Simulation summary

Q: What does MACE-MPA-0 (machine-learned potential) give for CuZnSe<sub>2</sub> in R3m?
A: The bulk modulus is 55 GPa.

Task: estimate the GFN1-xTB (tight binding) result for Ga4Al2SbPAs4 in C2.
Answer: bulk modulus 61 GPa

Q: What does PBEsol give for ordered CsMg<sub>0.5</sub>Zn<sub>0.5</sub>F<sub>3</sub> in Fm-3m?
A: The bulk modulus is 74 GPa.

Q: What does PBEsol give for Nb<sub>2</sub>Cr<sub>2</sub>CN in P4mm?
A: The bulk modulus is 299 GPa.

Task: estimate the PBEsol result for ordered Na<sub>0.25</sub>Li<sub>0.75</sub>H in Pm-3m.
Answer: bulk modulus 34 GPa

Q: What does rigid-ion Morse (force field) give for Mg<sub>2</sub>TiGeO<sub>6</sub> in R3?
A: The bulk modulus is 175 GPa.

Task: estimate the PBE+D3(BJ) result for ordered InTe<sub>0.5</sub>S<sub>0.5</sub> in P3m1.
Answer: bulk modulus 26 GPa

Task: estimate the PET-OMat-S (machine-learned potential) result for Ti2CoCu in P21/m.
Answer: bulk modulus 129 GPa

Task: estimate the GFN1-xTB (tight binding) result for ordered InAs<sub>0.5</sub>P<sub>0.5</sub> in P3m1.
Answer: bulk modulus 61 GPa

Q: What does PBEsol give for ordered LiTa<sub>0.5</sub>Nb<sub>0.5</sub>O<sub>3</sub> in R-3?
A: The bulk modulus is 148 GPa.

Q: What does AM05 give for Ti4C3N in Pm-3m?
A: The bulk modulus is 276 GPa.

Q: What does MACE-MPA-0 (machine-learned potential) give for AuSbTe<sub>2</sub> in R3m?
A: The bulk modulus is 23 GPa.